## AuCs2F (R-3m, no. 166)
HSE results
effective mass of electrons: 0.44 m0

## Ba3Hf3Sb2P4 (P-1)
HSE results
density of states within about 0.4 eV of the Fermi energy: 0.143 states/eV per atom

## Au9Nb2Ti (P-3m1, no. 164)
MACE-MPA-0 (machine-learned potential) results
C44: 18.46 GPa
isotropic Poisson ratio (VRH): 0.429
speed of sound (longitudinal, polycrystalline): 3.393 km s⁻¹
polycrystalline transverse sound velocity: 1.194 km s⁻¹
Debye characteristic temperature from elastic data: 153.6 K

## AlAgSe2O8 (C2/m, no. 12)
r²SCAN results
ε_s: 8.1

## wurtzite cadmium sulphide, +1% uniaxial strain parallel to [0001]
vdW-DF3-opt1 results
theoretical E_gap: 0.95 eV
measured: unstrained CdS (greenockite, P63mc): band gap 2.4 eV

## RhRu (P4/nmm, no. 129)
revTPSS results
theoretical E_gap: 0.00 eV

## CuBeGe2As4 (I-42m, no. 121)
vdW-DF3-opt2 results
remark: doubtful: it includes the strain energy of another functional's geometry
formation energy per atom: -0.03 eV atom⁻¹

## MgZnPb2As4 (I-4), on the lattice of MgZnSn2As4
HSE results
theoretical E_gap: 0.28 eV

## AlGa2InO6 (R-3, no. 148), (0001) biaxial strain, ε = -0.75%
HSE results
theoretical minimum vertical band gap: 4.835 eV

## Rh3Hf (R-3m, no. 166)
optPBE-vdW results
density of states within about 0.4 eV of the Fermi energy: 0.951 states/eV per atom

## RuInCsH6 (P312, no. 149)
HSE results
theoretical E_gap: 3.37 eV

## Hg6CdS7 (R3m, no. 160)
mBEEF results
remark: doubtful: it includes the strain energy of another functional's geometry
formation energy per atom: -0.24 eV atom⁻¹

## AgPt2Y (I4/mmm, no. 139)
BEEF-vdW results
formation energy per atom: -0.78 eV atom⁻¹

## MoBaPO6 (P312, no. 149)
GGA-PBEsol results
remark: not the ground state
lowest optical-branch frequency at the BZ center (negative for an imaginary mode): 92.60 1/cm

## AuCs2As (Cmcm, no. 63)
MACE-MPA-0 (machine-learned potential) results
remark: doubtful: it relaxed to a cell whose proportions differ from the given one's by over 8%
formation energy per atom: -0.49 eV atom⁻¹

## Zn3HgSTe3 (R3m, no. 160)
r²SCAN results
formation energy per atom: -0.49 eV atom⁻¹